Calculations on the (010) facet of VTaO<sub>5</sub> (P2<sub>1</sub>/m, #11) (5.6 Å thick layer) with HSE yield a calculated band gap of 3.50 eV. Calculations on YInGa3Al3N8 (Pm) with GGA-PBEsol yield an energy of formation of -0.90 eV/atom. With GGA-PBE, we obtain for Zn2GaAlIn2O8 (C2/m) (remark: doubtful) a hole mass (harmonic mean over directions) of 1.522 m_e. With GGA-PBEsol, we obtain for a neutral Ti vacancy defect (site 1 of 2) in ordered Zr<sub>0.5</sub>Ti<sub>0.5</sub>N (C2/m, #12) (24 atoms per supercell, pure elements as reference) a defect formation energy of 3.00 eV. Calculations on sphalerite ZnTe with r²SCAN yield a highest zone-centre vibration of the computed cell of 180.7 cm⁻¹. Calculations on Ge substituting for Al (site 1 of 2) in GaAl2BSb4 (P3m1) (1 in 8) with GGA-PBE yield a density of states within about 0.4 eV of the Fermi level of 0.130 states/eV per atom. With GGA-PBEsol, we obtain for a neutral Na vacancy (site 1 of 4) in Na4SiO4 (P-1) (36-atom cell) a mean outward shift of the defect site's first shell of neighbours of 0.106 Å and a largest shift of a host atom of 0.189 Å. Calculations on Si6Ge3CSn2 (Cm) with PET-OMat-S (machine-learned potential) yield a volume of 21.4 Å³/atom. With GGA-PBEsol, we obtain for the (010) facet of Na<sub>3</sub>PN<sub>2</sub>O<sub>6</sub> (Imm2, #44) (5.2 Å thick layer) a calculated smallest direct gap of 2.526 eV. Calculations on the (110) surface of SnGeO4 (I41md) (7.0 Å film) with HSE06@PBE yield a calculated band gap of 3.12 eV. Calculations on an atomically thin sheet of ordered In<sub>0.5</sub>Ga<sub>0.5</sub>Se (R3m, #160) (2 monolayers) with PBEsol+D3 yield a calculated smallest direct gap of 1.067 eV. Calculations on an atomically thin sheet of tetragonal SnO (1-layer) with LDA yield a cleavage energy of 0.63 J/m2.